## free pair of neutral phosphorus and lutetium atoms, lowest-energy electronic state found
scalar-relativistic r2SCAN results
HOMO eigenvalue at an interatomic distance of 2 Å: -4.76 eV
HOMO eigenvalue at an interatomic distance of 2.2 Å: -4.54 eV

## an isolated pair of neutral Sc and Pd atoms, lowest electronic state found
scalar-relativistic r2SCAN results
HOMO eigenvalue at an interatomic distance of 1.2 Å: -3.04 eV
HOMO eigenvalue at an interatomic distance of 1.3 Å: -2.99 eV
HOMO eigenvalue at an interatomic distance of 1.4 Å: -3.20 eV
HOMO eigenvalue at an interatomic distance of 1.5 Å: -3.27 eV
HOMO eigenvalue at an interatomic distance of 1.6 Å: -3.33 eV
HOMO eigenvalue at an interatomic distance of 1.8 Å: -3.45 eV

## free pair of neutral gallium and yttrium atoms, lowest-energy electronic state found
scalar-relativistic r2SCAN results
HOMO eigenvalue at an interatomic distance of 0.3 Å: -4.21 eV
HOMO eigenvalue at an interatomic distance of 0.35 Å: -4.70 eV
HOMO eigenvalue at an interatomic distance of 0.4 Å: -2.16 eV
HOMO eigenvalue at an interatomic distance of 0.45 Å: -3.58 eV
HOMO eigenvalue at an interatomic distance of 0.5 Å: -4.34 eV
HOMO eigenvalue at an interatomic distance of 0.6 Å: -4.34 eV

## free pair of neutral argon and silver atoms, lowest-energy electronic state found
scalar-relativistic r2SCAN results
HOMO eigenvalue at an interatomic distance of 1.2 Å: -3.64 eV
HOMO eigenvalue at an interatomic distance of 1.3 Å: -3.67 eV
HOMO eigenvalue at an interatomic distance of 1.4 Å: -3.69 eV
HOMO eigenvalue at an interatomic distance of 1.5 Å: -3.72 eV
HOMO eigenvalue at an interatomic distance of 1.6 Å: -3.74 eV
HOMO eigenvalue at an interatomic distance of 1.8 Å: -3.81 eV

## free pair of neutral gallium and bismuth atoms, lowest-energy electronic state found
scalar-relativistic r2SCAN results
HOMO eigenvalue at an interatomic distance of 0.35 Å: -3.49 eV
HOMO eigenvalue at an interatomic distance of 0.4 Å: -5.10 eV
HOMO eigenvalue at an interatomic distance of 0.45 Å: -2.84 eV
HOMO eigenvalue at an interatomic distance of 0.5 Å: -1.75 eV
HOMO eigenvalue at an interatomic distance of 0.6 Å: -2.53 eV
HOMO eigenvalue at an interatomic distance of 0.7 Å: -2.46 eV

## free pair of neutral scandium and niobium atoms, lowest-energy electronic state found
scalar-relativistic r2SCAN results
HOMO eigenvalue at an interatomic distance of 1.2 Å: -4.15 eV
HOMO eigenvalue at an interatomic distance of 1.3 Å: -3.79 eV
HOMO eigenvalue at an interatomic distance of 1.4 Å: -3.49 eV
HOMO eigenvalue at an interatomic distance of 1.5 Å: -3.08 eV
HOMO eigenvalue at an interatomic distance of 1.6 Å: -2.85 eV
HOMO eigenvalue at an interatomic distance of 1.8 Å: -2.77 eV

## free pair of neutral manganese and strontium atoms, lowest-energy electronic state found
scalar-relativistic r2SCAN results
HOMO eigenvalue at an interatomic distance of 2 Å: -3.16 eV
HOMO eigenvalue at an interatomic distance of 2.2 Å: -2.79 eV
HOMO eigenvalue at an interatomic distance of 2.4 Å: -2.50 eV
HOMO eigenvalue at an interatomic distance of 2.6 Å: -3.20 eV
HOMO eigenvalue at an interatomic distance of 2.8 Å: -2.99 eV
HOMO eigenvalue at an interatomic distance of 3 Å: -2.73 eV

## an isolated pair of neutral Br and Tl atoms, lowest electronic state found
scalar-relativistic r2SCAN results
HOMO eigenvalue at an interatomic distance of 0.35 Å: -4.55 eV
HOMO eigenvalue at an interatomic distance of 0.4 Å: -3.79 eV
HOMO eigenvalue at an interatomic distance of 0.45 Å: -3.37 eV
HOMO eigenvalue at an interatomic distance of 0.5 Å: -2.38 eV
HOMO eigenvalue at an interatomic distance of 0.6 Å: -2.77 eV
HOMO eigenvalue at an interatomic distance of 0.7 Å: -2.11 eV

## free pair of neutral cadmium and iridium atoms, lowest-energy electronic state found
scalar-relativistic r2SCAN results
HOMO eigenvalue at an interatomic distance of 1.5 Å: -4.81 eV
HOMO eigenvalue at an interatomic distance of 1.6 Å: -4.80 eV
HOMO eigenvalue at an interatomic distance of 1.8 Å: -4.28 eV
HOMO eigenvalue at an interatomic distance of 2 Å: -4.15 eV
HOMO eigenvalue at an interatomic distance of 2.2 Å: -4.67 eV
HOMO eigenvalue at an interatomic distance of 2.4 Å: -4.84 eV

## an isolated pair of neutral Co and Kr atoms, lowest electronic state found
scalar-relativistic r2SCAN results
HOMO eigenvalue at an interatomic distance of 0.25 Å: -2.32 eV
HOMO eigenvalue at an interatomic distance of 0.3 Å: -3.03 eV
HOMO eigenvalue at an interatomic distance of 0.35 Å: -4.73 eV
HOMO eigenvalue at an interatomic distance of 0.4 Å: -4.31 eV
HOMO eigenvalue at an interatomic distance of 0.45 Å: -4.75 eV
HOMO eigenvalue at an interatomic distance of 0.5 Å: -3.79 eV

## an isolated pair of neutral Li and Re atoms, lowest electronic state found
scalar-relativistic r2SCAN results
HOMO eigenvalue at an interatomic distance of 1.5 Å: -4.77 eV
HOMO eigenvalue at an interatomic distance of 1.6 Å: -4.53 eV
HOMO eigenvalue at an interatomic distance of 1.8 Å: -3.92 eV
HOMO eigenvalue at an interatomic distance of 2 Å: -3.40 eV
HOMO eigenvalue at an interatomic distance of 2.2 Å: -3.03 eV

## an isolated pair of neutral Rb and Pb atoms, lowest electronic state found
scalar-relativistic r2SCAN results
HOMO eigenvalue at an interatomic distance of 2.4 Å: -2.94 eV
HOMO eigenvalue at an interatomic distance of 2.6 Å: -3.09 eV
HOMO eigenvalue at an interatomic distance of 2.8 Å: -3.22 eV

## free pair of neutral oxygen and chlorine atoms, lowest-energy electronic state found
scalar-relativistic r2SCAN results
HOMO eigenvalue at an interatomic distance of 0.35 Å: -3.95 eV
HOMO eigenvalue at an interatomic distance of 0.4 Å: -3.88 eV
HOMO eigenvalue at an interatomic distance of 0.45 Å: -3.90 eV
HOMO eigenvalue at an interatomic distance of 0.5 Å: -4.28 eV
HOMO eigenvalue at an interatomic distance of 0.6 Å: -4.80 eV
HOMO eigenvalue at an interatomic distance of 0.7 Å: -3.75 eV

## free pair of neutral zinc and xenon atoms, lowest-energy electronic state found
scalar-relativistic r2SCAN results
HOMO eigenvalue at an interatomic distance of 1.3 Å: -3.39 eV
HOMO eigenvalue at an interatomic distance of 1.4 Å: -3.45 eV
HOMO eigenvalue at an interatomic distance of 1.5 Å: -3.50 eV
HOMO eigenvalue at an interatomic distance of 1.6 Å: -3.57 eV
HOMO eigenvalue at an interatomic distance of 1.8 Å: -3.75 eV
HOMO eigenvalue at an interatomic distance of 2 Å: -4.01 eV

## free pair of neutral beryllium and calcium atoms, lowest-energy electronic state found
scalar-relativistic r2SCAN results
HOMO eigenvalue at an interatomic distance of 1.3 Å: -3.74 eV
HOMO eigenvalue at an interatomic distance of 1.4 Å: -3.75 eV
HOMO eigenvalue at an interatomic distance of 1.5 Å: -3.77 eV
HOMO eigenvalue at an interatomic distance of 1.6 Å: -3.79 eV
HOMO eigenvalue at an interatomic distance of 1.8 Å: -3.60 eV
HOMO eigenvalue at an interatomic distance of 2 Å: -3.08 eV

## free pair of neutral zirconium and lutetium atoms, lowest-energy electronic state found
scalar-relativistic r2SCAN results
HOMO eigenvalue at an interatomic distance of 0.35 Å: -3.93 eV
HOMO eigenvalue at an interatomic distance of 0.4 Å: -4.14 eV
HOMO eigenvalue at an interatomic distance of 0.45 Å: -4.76 eV
HOMO eigenvalue at an interatomic distance of 0.5 Å: -5.16 eV
HOMO eigenvalue at an interatomic distance of 0.6 Å: -5.47 eV
HOMO eigenvalue at an interatomic distance of 0.7 Å: -5.09 eV